DFT results

| crystal | space group | system | method | remark | result |
|---|---|---|---|---|---|
| 3C-GaP | - | Ir at the Ga position (IrGa), with the pure elements as reservoirs | r2SCAN with HSE06 band edges | not checked against measurements | formation energy with the Fermi level at midgap 1.73 eV; favoured charge state with the Fermi energy at the middle of the band gap 0.00 e |
| BiSbTe₃ | P2/m, No. 10 | interstitial H (Hᵢ), an ordered alloy, with the pure elements as reservoirs | rev-vdW-DF2 with HSE06 band edges | an unsure finite-size correction; a lower state may be missing; not checked against measurements | formation energy with the Fermi level at midgap 0.90 eV; favoured charge state with the Fermi energy at the middle of the band gap 1 e |
| zinc-blende ZnS | F-43m | Ag on Zn's site, with the pure elements as reservoirs | rev-vdW-DF2 with HSE06 band edges | not checked against measurements | formation energy with the Fermi level at midgap 1.91 eV; favoured charge state with the Fermi energy at the middle of the band gap -1 e |
| ζ-Nb₂O₅ | - | interstitial Pt (Ptᵢ), with the pure elements as reservoirs | rev-vdW-DF2 with HSE06 band edges | a lower state may be missing; an unsure finite-size correction; not checked against measurements | formation energy with the Fermi level at midgap 0.94 eV; favoured charge state with the Fermi energy at the middle of the band gap 4 e |
| MgZn7Se8 | F-43m | Mn on Mg's site, an ordered alloy, with the pure elements as reservoirs | HSE | a hybrid suits this metal reservoir poorly; not checked against measurements | formation energy with the Fermi level at midgap 0.17 eV; favoured charge state with the Fermi energy at the middle of the band gap 0.00 e; charge-state 0 formation energy (E_F at the VB maximum) 0.17 eV |
| ordered In₀.₂₅Al₀.₇₅P | P-43m, No. 215 | Mg at the Al position (MgAl), an ordered alloy, with the pure elements as reservoirs | r2SCAN with HSE06 band edges | not checked against measurements | formation energy with the Fermi level at midgap 0.54 eV; favoured charge state with the Fermi energy at the middle of the band gap -1 e |
| 1T-HfS₂ | - | Gd at the Hf position (GdHf), with the pure elements as reservoirs | r2SCAN+rVV10 with HSE06 band edges | the guest's 4f shell is frozen; not checked against measurements | formation energy with the Fermi level at midgap 0.11 eV; favoured charge state with the Fermi energy at the middle of the band gap -1 e |
| ZrSiO4 | I41/amd | Mn on Si's site, with the pure elements as reservoirs | HSE | a hybrid suits this metal reservoir poorly; not checked against measurements | formation energy with the Fermi level at midgap 4.41 eV; favoured charge state with the Fermi energy at the middle of the band gap -1 e; charge-state +2 formation energy (E_F at the VB maximum) 2.80 eV; charge-state +1 formation energy (E_F at the VB maximum) 2.94 eV; charge-state 0 formation energy (E_F at the VB maximum) 4.72 eV; charge-state -1 formation energy (E_F at the VB maximum) 7.64 eV |
| α-TeO₂ | - | vanadium at the Te position, with the pure elements as reservoirs | rev-vdW-DF2 with HSE06 band edges | not checked against measurements | formation energy with the Fermi level at midgap -3.53 eV; favoured charge state with the Fermi energy at the middle of the band gap 1 e |
| ferroelectric TaLiO₃ | - | Fe at the Ta position (FeTa), with the pure elements as reservoirs | r2SCAN with HSE06 band edges | not checked against measurements | formation energy with the Fermi level at midgap 6.87 eV; favoured charge state with the Fermi energy at the middle of the band gap -2 e |
| Ge4SeS3 | P-1 | interstitial Ni, an ordered alloy, with the pure elements as reservoirs | rev-vdW-DF2 with HSE06 band edges | a lower state may be missing; not checked against measurements | formation energy with the Fermi level at midgap 0.56 eV; favoured charge state with the Fermi energy at the middle of the band gap 0.00 e |
| ordered Ga₀.₇₅Al₀.₂₅P | P-43m, No. 215 | Er at the Al position (ErAl), an ordered alloy, with the pure elements as reservoirs | HSE | the guest's 4f shell is frozen; not checked against measurements | formation energy with the Fermi level at midgap 0.33 eV; favoured charge state with the Fermi energy at the middle of the band gap 0.00 e; charge-state 0 formation energy (E_F at the VB maximum) 0.33 eV |
| ordered In₀.₂₅Al₀.₇₅As | P-43m, No. 215 | interstitial Fe (Feᵢ), an ordered alloy, with the pure elements as reservoirs | rev-vdW-DF2 with HSE06 band edges | a lower state may be missing; not checked against measurements | formation energy with the Fermi level at midgap 2.51 eV; favoured charge state with the Fermi energy at the middle of the band gap 1 e |
| ordered Mg₀.₂₅Zn₀.₇₅Se | P-43m, No. 215 | Y at the Zn position (YZn), an ordered alloy, with the pure elements as reservoirs | r2SCAN with HSE06 band edges | not checked against measurements | formation energy with the Fermi level at midgap -2.09 eV; favoured charge state with the Fermi energy at the middle of the band gap 1 e |
| InSb-I | - | I at the Sb position (ISb), with the pure elements as reservoirs | r2SCAN+rVV10 with HSE06 band edges | an unsure finite-size correction; not checked against measurements | formation energy with the Fermi level at midgap 0.08 eV; favoured charge state with the Fermi energy at the middle of the band gap 2 e |
| rutile GeO₂ | P4₂/mnm, No. 136 | Bi at the Ge position (BiGe), with the pure elements as reservoirs | rev-vdW-DF2 with HSE06 band edges | not checked against measurements | formation energy with the Fermi level at midgap 4.29 eV; favoured charge state with the Fermi energy at the middle of the band gap 1 e |